{"compound": "clean AlN(10-10) surface", "system": "etch step CF4(g) → CF2 (on 1 N) + 2 F (each on 1 Al), with the surface's Al-N formed, and Al-N parted (CF4 breaking its C-F bond), simulation box with 0.93 nm² in-plane area", "method": "r2SCAN+rVV10", "remark": "crowded by its periodic images; charges from the smooth valence density", "Bader charge Q_B (reacting Al, TS) [e]": 2.44, "Bader charge Q_B (reacting N, TS) [e]": -2.31, "Bader charge Q_B (reacting C, TS) [e]": 2.22, "Bader charge Q_B (reacting F, TS) [e]": -0.80}